We ran DFT-LDA on wurtzite AlN with Mg on 4.17% of the cation sites and O on 4.17% of the anion sites (stress-free, one quasi-random Al46Mg2N46O2 cell) (remark: the same calculation in r2SCAN+rVV10 missed its lab check) and found that its thickness-mode electromechanical coupling coefficient kt² is 8.7 %.
When Li/Zr co-substituted wurtzite GaN with cation-site fractions of 12.5% Li and 25% Zr (σ = 0, single SQS configuration, Ga30Zr12Li6N48) is calculated with r2SCAN+rVV10 (remark: not checked against measurements), the thickness-mode electromechanical coupling coefficient kt² is 21.5 %.
We ran r2SCAN+rVV10 on w-Al0.83Sc0.17N with mutually compensating cation and nitrogen vacancies (2.08% and 2.08% of the respective sublattices) (σ = 0, single SQS configuration, Al39Sc8N47) (remark: this method missed its lab check) and found that its thickness-mode electromechanical coupling coefficient kt² is 14.6 %.
When wurtzite GaN doped with 25% Sb on the cation sites (σ = 0, single SQS configuration, Ga36Sb12N48) is calculated with GGA-PBEsol (remark: not checked against measurements; the gap is narrow, which makes responses unsure; functionals disagree widely), the thickness-mode electromechanical coupling coefficient kt² is 0.4 %.
When Zn/Hf co-substituted wurtzite Al0.75Sc0.25N with cation-site fractions of 8.33% Zn and 8.33% Hf (σ = 0, single SQS configuration, Al28Sc12Hf4Zn4N48) is calculated with DFT-LDA (remark: the same calculation in r2SCAN+rVV10 missed its lab check), the thickness-mode electromechanical coupling coefficient kt² is 26.1 %.
When Be/Zr co-substituted wurtzite AlN with cation-site fractions of 16.7% Be and 16.7% Zr (σ = 0, single SQS configuration, Al32Be8Zr8N48) is calculated with r2SCAN+rVV10 (remark: this method missed its lab check), the thickness-mode electromechanical coupling coefficient kt² is 12.8 %.
We ran DFT-LDA on wurtzite AlN doped with 33.3% Gd on the cation sites ((0001) film, biaxial strain ε = -1%, one quasi-random cation arrangement in an Al32Gd16N48 cell) (remark: the same calculation in r2SCAN+rVV10 missed its lab check) and found that its thickness-mode electromechanical coupling coefficient kt² is 9.5 %.
When Mg/Sn co-substituted wurtzite AlN with cation-site fractions of 8.33% Mg and 8.33% Sn (σ = 0, single SQS configuration, Al40Mg4Sn4N48) is calculated with HSE (remark: the same calculation in r2SCAN+rVV10 missed its lab check), the thickness-mode electromechanical coupling coefficient kt² is 8.4 %.
We ran DFT-LDA on wurtzite-type Al0.75Sc0.25N containing Hf at 6.25% of cation sites and charge-balancing cation vacancies at 2.08% of cation sites ((0001) film, biaxial strain ε = +1%, one quasi-random cation arrangement in an Al32Sc12Hf3N48 cell) (remark: the same calculation in r2SCAN+rVV10 missed its lab check) and found that its thickness-mode electromechanical coupling coefficient kt² is 31.4 %.
When wurtzite GaN doped with 8.33% Dy on the cation sites (σ = 0, single SQS configuration, Ga44Dy4N48) is calculated with HSE (remark: not checked against measurements), the thickness-mode electromechanical coupling coefficient kt² is 3.2 %.
We ran r2SCAN+rVV10 on wurtzite Al0.75Sc0.25N with Ca on 2.08% of the cation sites and Zr on 2.08% of the cation sites (stress-free, one quasi-random Al34Sc12ZrCaN48 cell) (remark: this method missed its lab check) and found that its thickness-mode electromechanical coupling coefficient kt² is 15.6 %.
We ran DFT-LDA on wurtzite AlN with P on 2.08% of the anion sites (stress-free, Al48PN47 cell) (remark: the same calculation in r2SCAN+rVV10 missed its lab check) and found that its thickness-mode electromechanical coupling coefficient kt² is 7.9 %.
We ran r²SCAN on wurtzite GaN doped with 16.7% Y on the cation sites ((0001) film, biaxial strain ε = -2%, one quasi-random cation arrangement in a Ga40Y8N48 cell) (remark: not checked against measurements) and found that its thickness-mode electromechanical coupling coefficient kt² is 2.1 %.
When Li/Ga co-substituted wurtzite ZnO with cation-site fractions of 8.33% Li and 8.33% Ga (σ = 0, single SQS configuration, Zn40Li4Ga4O48) is calculated with r²SCAN (remark: not checked against measurements), the thickness-mode electromechanical coupling coefficient kt² is 8.3 %.
We ran DFT-LDA on wurtzite ZnO with Mg on 16.7% of the cation sites ((0001) film at -2% biaxial strain, one quasi-random Zn40Mg8O48 cell) (remark: not checked against measurements) and found that its thickness-mode electromechanical coupling coefficient kt² is 5.7 %.
We ran r²SCAN on wurtzite-type AlN containing Si at 6.25% of cation sites and charge-balancing cation vacancies at 2.08% of cation sites ((0001) film, biaxial strain ε = +1%, one quasi-random cation arrangement in an Al44Si3N48 cell) (remark: the same calculation in r2SCAN+rVV10 missed its lab check) and found that its thickness-mode electromechanical coupling coefficient kt² is 8.5 %.
When wurtzite AlN doped with 16.7% Lu on the cation sites ((0001) film, biaxial strain ε = +3%, one quasi-random cation arrangement in an Al40Lu8N48 cell) is calculated with DFT-LDA (remark: the same calculation in r2SCAN+rVV10 missed its lab check), the thickness-mode electromechanical coupling coefficient kt² is 25.6 %.
When wurtzite-type Al0.75Sc0.25N containing Ge at 6.25% of cation sites and charge-balancing cation vacancies at 2.08% of cation sites (σ = 0, single SQS configuration, Al32Sc12Ge3N48) is calculated with GGA-PBEsol (remark: the same calculation in r2SCAN+rVV10 missed its lab check), the thickness-mode electromechanical coupling coefficient kt² is 16.9 %.
We ran r²SCAN on Mg/Zr co-substituted wurtzite AlN with cation-site fractions of 8.33% Mg and 8.33% Zr (σ = 0, single SQS configuration, Al40Mg4Zr4N48) (remark: the same calculation in r2SCAN+rVV10 missed its lab check) and found that its thickness-mode electromechanical coupling coefficient kt² is 10.3 %.
When wurtzite Al0.75Sc0.25N doped with 33.3% Ga on the cation sites (σ = 0, single SQS configuration, Al20Ga16Sc12N48) is calculated with r2SCAN+rVV10 (remark: this method missed its lab check), the thickness-mode electromechanical coupling coefficient kt² is 10.7 %.
When wurtzite GaN doped with 8.33% Sc on the cation sites ((0001) film, biaxial strain ε = -3%, one quasi-random cation arrangement in a Ga44Sc4N48 cell) is calculated with DFT-LDA (remark: not checked against measurements), the thickness-mode electromechanical coupling coefficient kt² is 0.7 %.
We ran r2SCAN+rVV10 on wurtzite AlN ((0001) film at -3% biaxial strain) (remark: this method missed its lab check) and found that its thickness-mode electromechanical coupling coefficient kt² is 2.8 %.
When wurtzite AlN:Y with 25% cation substitution and Y columns running along the c axis (fully relaxed Al36Y12N48 supercell) is calculated with DFT-LDA (remark: the same calculation in r2SCAN+rVV10 missed its lab check), the thickness-mode electromechanical coupling coefficient kt² is 11.8 %.
We ran r²SCAN on wurtzite GaN with Ca on 6.25% of the cation sites and compensating vacancies on 2.08% of the N sites (stress-free, one quasi-random Ga45Ca3N47 cell) (remark: not checked against measurements) and found that its thickness-mode electromechanical coupling coefficient kt² is 2.9 %.